DFT results

## tetrasulfur dinitride [P4₂nm]
hybrid DFT (HSE06) results
calculated minimum direct energy gap: 2.29 eV

## Hf₃Al₃C₅ [P6₃/mmc], interstitial N
DFT (r2SCAN) results
volume change on inserting one N atom: 10.0 Å^3
difference in total cell magnetic moment (with minus without one interstitial N atom): 0.00 μ_B

## wurtzstannite Cu₂HgGeS₄
r2SCAN+rVV10 results
K_0: 79 GPa

## Mn₅Co₂ [R3̄m]
DFT (r2SCAN) results
magnetic moment: 0.00 μB/atom

## ScPd₅Sn [P4/mmm]
r2SCAN+rVV10 results
enthalpy of formation: -0.71 eV atom⁻¹

## TaNb₇ [I4/mmm], (314) surface plane
DFT (r2SCAN) results
electron work function: 3.84 eV

## ZnAl2Se4 [I-4], (101) surface
DFT (r2SCAN) results
surface formation energy: 0.63 J m⁻²

## Ba₃Si₂As₄ [C2/c]
hybrid DFT (HSE06) results
calculated E_gap: 1.35 eV

## Si₃Te₄ [R3̄m]
r2SCAN+rVV10 results
magnetic moment: 0.00 μB/atom

## Cd₂Sn₂SbAs₃ [C2], interstitial H
a hydrogen-like model (on r2SCAN+rVV10's band mass) results
remark: a hydrogen-like estimate
deepest defect transition level, from the nearer of the VBM and CBM: 0.00 eV
donor depth below E_c: 0.00 eV

## BaSr₂Y₂Cu₂PtO₁₀ [Cm], start: r²SCAN
spin-polarised G0W0@r2SCAN results
energy of the lowest unoccupied d state above the CBM (G0W0 from r2SCAN): 0.00 eV

## MnP-type palladium monogermanide
DFT (r2SCAN) results
mass density: 9.21 g cm⁻³
energy relative to the most stable decomposition products: -30 meV atom⁻¹
atomisation energy per atom: 4.40 eV atom⁻¹
electronic DOS g(E_F): 0.25 per eV per atom

## Y8CoNi8Bi7 [F-43m]
DFT (r2SCAN) results
mass density: 8.47 g cm⁻³
energy relative to the most stable decomposition products: 133 meV atom⁻¹
atomisation energy per atom: 4.39 eV atom⁻¹
electronic DOS g(E_F): 0.00 per eV per atom

## InAsSe3 [Cmc21]
the study of doping limits (r2SCAN+rVV10, against HSE06's band edges) results
CBM energy minus n-type Fermi-level pinning energy: 0.24 eV
p-type Fermi-level pinning energy above the valence-band maximum: -0.03 eV

## Ag₂HgGeSe₂S₂ [Pc]
DFT (r2SCAN) results
cell volume per atom: 24.7 Å³ per atom

## InGa₂AlO₆ [P1̄]
hybrid DFT (HSE06) results
cell volume per atom: 11.1 Å³ per atom

## GePN3 [P21]
derived from HSE06, and from the study of self-trapping (r2SCAN, with the carrier's self-interaction removed), with any spin-orbit correction results
calculated conduction band minimum relative to the small hole polaron level, with any spin-orbit correction to E_g: 4.21 eV

## Ca₂₃Hf₄SnO₃₂ [Amm2], (100) surface plane
DFT (r2SCAN) results
surface formation energy: 0.76 J m⁻²

## In2SbP [I-42d]
a search for surface states (r2SCAN) results
remark: may differ on a face or cut of like energy; a narrow gap among heavy atoms, without spin-orbit coupling
semilocal-DFT surface bandgap: 0.42 eV

## YNiGa₃ [Pnma]
DFT (r2SCAN) results
mass density: 6.95 g cm⁻³
energy relative to the most stable decomposition products: 15 meV atom⁻¹
atomisation energy per atom: 4.08 eV atom⁻¹
electronic DOS g(E_F): 0.34 per eV per atom

## Ca₂Pd₂Al [C2/c]
DFT (r2SCAN) results
mass density: 4.92 g cm⁻³
energy relative to the most stable decomposition products: -43 meV atom⁻¹
atomisation energy per atom: 3.99 eV atom⁻¹
electronic DOS g(E_F): 0.29 per eV per atom

## EuMgPd [Pnma], interstitial N
DFT (r2SCAN) results
N–host binding energy for a single guest atom: 0.78 eV
volume change on inserting one N atom: 2.5 Å^3
difference in total cell magnetic moment (with minus without one interstitial N atom): -0.34 μ_B

## Zn4Ti5SiO16 [Cm]
r2SCANh results
calculated E_gap: 3.41 eV

## BaSr11V24O72 [Pm]
hybrid DFT (HSE06) results
calculated E_gap: 4.32 eV

## ZrGa [Pnma]
DFT (r2SCAN) results
mass density: 6.95 g cm⁻³
energy relative to the most stable decomposition products: -52 meV atom⁻¹
atomisation energy per atom: 4.99 eV atom⁻¹
electronic DOS g(E_F): 0.50 per eV per atom

## Ca3NiV12O32 [C2/m]
r2SCAN+U results
enthalpy of formation: -2.50 eV atom⁻¹

## L12 ScPt3 [Pm-3m], (111) surface
DFT (PBEsol) results
electron work function: 4.93 eV

## NaTlBi₄ [Cmcm], (010) surface plane
DFT (r2SCAN) results
hydrogen adsorption energy calculated with the r²SCAN functional: 0.56 eV

## Ni₂Te [P3̄m1]
DFT-LDA results
enthalpy of formation: -0.16 eV atom⁻¹

## NdAu2Al2 [P4/nmm], (100) surface
DFT (r2SCAN) results
electron work function: 4.16 eV

## melilite-type Sr₂MgGe₂O₇
TASK results
calculated min. direct gap minus E_g (TASK mGGA): 0.09 eV

## cubic Laves phase CaPd₂, (111) surface plane
DFT (r2SCAN) results
surface formation energy: 1.23 J m⁻²